Simulation summary

When Zr3HfBa6O14 in Amm2 is calculated with HSE, the calculated smallest valence-to-conduction band gap at the same k-point is 4.763 eV.